{"compound": "wurtzite gallium mononitride", "system": "Ga vacancy adjacent to substitutional B on the Ga site, net spin moment: 3 μB for charge 0, 2 μB for charge -1, metastable defect configuration for charge -1", "method": "r2SCAN + one-dimensional multiphonon theory with HSE06 coupling", "remark": "the spin is unsure; other routes probably dominate; such values missed their lab check badly, and real capture can be far faster", "σp(T = 300 K) for direct multiphonon capture of a hole at a defect of charge -1 [cm²]": 2.3e-16}
{"compound": "β-trisilicon tetranitride", "system": "N vacancy adjacent to substitutional Ge on the Si site, N site with 3 Si ligands, mean bond length 1.74 Å, net spin moment 0 μB when the charge is +1 and 1 μB when it is 0, metastable geometry at charge 0", "method": "DD-r2SCAN + one-dimensional multiphonon theory with HSE06 coupling", "remark": "from an extrapolated curve; other routes probably dominate; depends on where the coupling is taken; such values missed their lab check badly, and real capture can be far faster", "electron capture cross-section σn at 300 K via direct multiphonon emission, defect charge q = +1 before capture [cm²]": 1.8e-23}
{"compound": "Si2N2O", "space_group": "Cmc21", "system": "vacancy of N, net spin 0 μB at charge -1 and 1 μB at charge -2", "method": "HISS + one-dimensional multiphonon theory with HSE06 coupling", "remark": "such values missed their lab check badly, and real capture can be far faster", "electron capture cross-section σn at 300 K via direct multiphonon emission, defect charge q = -1 before capture [cm²]": 1.5e-18}
{"compound": "monoclinic hafnium(IV) oxide", "space_group": "P2_1/c", "system": "substitutional C on the O site, O site with 3 Hf ligands, mean bond length 2.08 Å, net spin moment 1 μB when the charge is +1 and 0 μB when it is 0, metastable geometry at charge 0", "method": "r2SCAN + one-dimensional multiphonon theory with HSE06 coupling", "remark": "it has rearranged away from the named sites; one charge is never the lowest (negative U); the carrier changes its orbital on the way; other routes probably dominate; depends on where the coupling is taken; such values missed their lab check badly, and real capture can be far faster", "electron capture cross-section σn at 300 K via direct multiphonon emission, defect charge q = +1 before capture [cm²]": 7.1e-17}
{"compound": "diamond cubic elemental silicon", "system": "substitutional Te adjacent to substitutional Au, total magnetization (μB): 2 for q = +1, 1 for q = 0", "method": "DD-r2SCAN + one-dimensional multiphonon theory with HSE06 coupling", "remark": "the spin is unsure; from an extrapolated curve; other routes probably dominate; such values missed their lab check badly, and real capture can be far faster", "electron capture cross-section σn at 300 K via direct multiphonon emission, defect charge q = +1 before capture [cm²]": 1.3e-22}
{"compound": "CuAu-I ordered In0.5Ga0.5As", "space_group": "P-4m2", "system": "substitutional Ir on the Ga site, total magnetization (μB): 1 for q = +1, 2 for q = 0", "method": "HISS + one-dimensional multiphonon theory with HSE06 coupling", "remark": "the spin is unsure; from an extrapolated curve; other routes probably dominate; such values missed their lab check badly, and real capture can be far faster", "electron capture cross-section σn at 300 K via direct multiphonon emission, defect charge q = +1 before capture [cm²]": 1.1e-23}
{"compound": "4H-carborundum", "system": "Si vacancy adjacent to a C vacancy, hexagonal (h) Si site and quasicubic (k) C site, spin moment 2 μB (q = 0) and 1 μB (q = -1), metastable at q = -1", "method": "HSE06 + one-dimensional multiphonon theory", "remark": "the spin is unsure; from an extrapolated curve; other routes probably dominate; such values missed their lab check badly, and real capture can be far faster", "electron capture cross-section σn at 300 K via direct multiphonon emission, defect charge q = 0 before capture [cm²]": 8e-19, "electron capture cross-section σn at 150 K via direct multiphonon emission, defect charge q = 0 before capture [cm²]": 6e-19, "electron capture cross-section σn at 450 K via direct multiphonon emission, defect charge q = 0 before capture [cm²]": 1.5e-18, "direct multiphonon electron capture coefficient at 300 K for the defect in charge state 0 [cm³/s]": 1.6e-11, "activation energy of the electron capture cross-section near 300 K, charge state 0 [eV]": 0.03}
{"compound": "zinc-blende Si0.5Ge0.5", "space_group": "F-43m", "system": "substitutional Se on the Si site, chemically ordered alloy, total spin moment of 1 μ_B in the +1 charge state and 0 μ_B in the 0 charge state", "method": "r2SCAN + one-dimensional multiphonon theory with HSE06 coupling", "remark": "from an extrapolated curve; other routes probably dominate; such values missed their lab check badly, and real capture can be far faster", "electron capture cross-section σn at 300 K via direct multiphonon emission, defect charge q = +1 before capture [cm²]": 4e-18}
{"compound": "alpha-quartz silicon(IV) oxide", "system": "substitutional Se on the O site, total magnetization (μB): 1 for q = +1, 0 for q = 0", "method": "HSE06 + one-dimensional multiphonon theory", "remark": "such values missed their lab check badly, and real capture can be far faster", "σp(T = 300 K) for direct multiphonon capture of a hole at a defect of charge 0 [cm²]": 1.1e-18, "σp(T = 150 K) for direct multiphonon capture of a hole at a defect of charge 0 [cm²]": 8.8e-19, "σp(T = 450 K) for direct multiphonon capture of a hole at a defect of charge 0 [cm²]": 1.7e-18, "direct multiphonon rate coefficient for hole capture at T = 300 K into the defect with initial charge q = 0 [cm³/s]": 6e-12, "local Arrhenius activation energy of the cross-section for capturing a hole at charge 0, near 300 K [eV]": 0.02}
{"compound": "InGaZnO4 (indium gallium zinc oxide)", "space_group": "P2/m", "system": "Zn vacancy, cation-ordered structure, total magnetic moment 1 μB for q = +1 and 0 μB for q = 0", "method": "r2SCAN + one-dimensional multiphonon theory with HSE06 coupling", "remark": "one charge is never the lowest (negative U); from an extrapolated curve; such values missed their lab check badly, and real capture can be far faster", "σp(T = 300 K) for direct multiphonon capture of a hole at a defect of charge 0 [cm²]": 2e-15}
{"compound": "alpha-aluminum(III) oxide", "space_group": "R-3c", "system": "substitutional Y on the Al site, total magnetization (μB): 1 for q = +1, 0 for q = 0", "method": "HISS + one-dimensional multiphonon theory with HSE06 coupling", "remark": "from an extrapolated curve; such values missed their lab check badly, and real capture can be far faster", "σp(T = 300 K) for direct multiphonon capture of a hole at a defect of charge 0 [cm²]": 3e-17}
{"compound": "diamond-cubic germanium", "space_group": "Fd-3m", "system": "substitutional Ni, total magnetization (μB): 1 for q = -1, 2 for q = -2", "method": "HISS + one-dimensional multiphonon theory with HSE06 coupling", "remark": "the spin is unsure; from an extrapolated curve; other routes probably dominate; such values missed their lab check badly, and real capture can be far faster", "σp(T = 300 K) for direct multiphonon capture of a hole at a defect of charge -2 [cm²]": 5.3e-19}
{"compound": "beta-Ga2O3", "space_group": "C2/m", "system": "vacancy of O next to a vacancy of O, on the O site with 3 Ga neighbours at a mean 1.91 Å and the O site with 3 Ga neighbours at a mean 1.87 Å, net spin 1 μB at charge +1 and 0 μB at charge 0, in a metastable form at charge 0", "method": "HSE06 + one-dimensional multiphonon theory", "remark": "one charge is never the lowest (negative U); such values missed their lab check badly, and real capture can be far faster", "electron capture cross-section σn at 300 K via direct multiphonon emission, defect charge q = +1 before capture [cm²]": 1.3e-13, "electron capture cross-section σn at 150 K via direct multiphonon emission, defect charge q = +1 before capture [cm²]": 2.8e-13, "electron capture cross-section σn at 450 K via direct multiphonon emission, defect charge q = +1 before capture [cm²]": 7.7e-14, "direct multiphonon electron capture coefficient at 300 K for the defect in charge state +1 [cm³/s]": 2.8e-06, "activation energy of the electron capture cross-section near 300 K, charge state +1 [eV]": -0.03}
{"compound": "wurtzite AlN", "space_group": "P63mc", "system": "Ge on N's site, net spin 1 μB at charge +4 and 2 μB at charge +3", "method": "HSE06 + one-dimensional multiphonon theory", "remark": "one charge is never the lowest (negative U); an unsure charge correction; the repulsion is overstated; depends on where the coupling is taken; such values missed their lab check badly, and real capture can be far faster", "σp(T = 300 K) for direct multiphonon capture of a hole at a defect of charge +3 [cm²]": 2.3e-22, "σp(T = 150 K) for direct multiphonon capture of a hole at a defect of charge +3 [cm²]": 1.5e-24, "σp(T = 450 K) for direct multiphonon capture of a hole at a defect of charge +3 [cm²]": 2.5e-21, "direct multiphonon rate coefficient for hole capture at T = 300 K into the defect with initial charge q = +3 [cm³/s]": 2.2e-15, "local Arrhenius activation energy of the cross-section for capturing a hole at charge +3, near 300 K [eV]": 0.16}
{"compound": "cubic gallium monoarsenide", "system": "substitutional Ru on the Ga site, total magnetization (μB): 0 for q = +1, 1 for q = 0", "method": "HSE06 + one-dimensional multiphonon theory", "remark": "from an extrapolated curve; other routes probably dominate; such values missed their lab check badly, and real capture can be far faster", "electron capture cross-section σn at 300 K via direct multiphonon emission, defect charge q = +1 before capture [cm²]": 1.9e-21, "electron capture cross-section σn at 150 K via direct multiphonon emission, defect charge q = +1 before capture [cm²]": 1.8e-24, "electron capture cross-section σn at 450 K via direct multiphonon emission, defect charge q = +1 before capture [cm²]": 7.6e-20, "direct multiphonon electron capture coefficient at 300 K for the defect in charge state +1 [cm³/s]": 8.9e-14, "activation energy of the electron capture cross-section near 300 K, charge state +1 [eV]": 0.26}